AM05 gives an As-on-Si substitution (10-fold site) in AuCo2Si4 in R-3m (site fraction 1/16) (remark: doubtful: it includes the strain energy of another functional's geometry) a substitution energy of 0.9 eV. HSE06 predicts that double perovskite TaYSr2O6 has a closest atom–atom distance of 1.990 angstrom. HSE06 gives a P-on-Te substitution in InZrTe in P4/nmm (site fraction 1/8) an average DOS within approximately ±0.4 eV of the Fermi level of 0.389 states/eV per atom. HSE06+D3(BJ) gives an As-on-Se substitution (next to 1 Bi and 2 Sb) in Bi3Sb3Se2Te7 in Cm (site fraction 1/6) a substitution energy of 1.0 eV. PBEsol gives a Sn-on-Si substitution in Sc3SiC in Pm-3m (site fraction 1/7) a substitution energy of -0.5 eV. LDA predicts that Cd4SiGeSe8 in Amm2 (remark: doubtful: it includes the strain energy of another functional's geometry) has an enthalpy of formation of -0.4 eV atom⁻¹. HSE06 gives a Ga-on-Al substitution in Al2RhZr in P4/mmm (site fraction 1/16) an average DOS within approximately ±0.4 eV of the Fermi level of 0.437 states/eV per atom. rev-vdW-DF2 gives a neutral H interstitial in CdSnS2 in P4/mmm (32-atom cell, from the pure elements) (remark: doubtful: it includes the strain energy of another functional's geometry) a formation energy E_f of 1.7 eV. HSE06 gives a Cr-on-Ge substitution in Ni2Ge in P63/mmc (Cr doping level: 25%) (remark: doubtful: the cells may be in different spin or electronic states, so their differences needn't come from the stated change) an average DOS within approximately ±0.4 eV of the Fermi level of 0.411 states/eV per atom and a net spin magnetic moment per cell of 5.127 μB. HISS gives a neutral Ge vacancy in Co3Ga2Ge in Cmmm (24-atom cell) an average DOS within approximately ±0.4 eV of the Fermi level of 0.198 states/eV per atom, a spin polarization around the Fermi energy of 3.73 % and a maximum local spin moment of 1.520 μB. PBEsol gives Sn6AuPt2 in P-31m a bulk modulus B of 83 GPa. rMS-RPBEl gives a neutral native Ge interstitial in GeSi4C2 in Cm (42-atom supercell, elemental reference states) (remark: doubtful: it includes the strain energy of another functional's geometry) a formation energy E_f of 2.3 eV.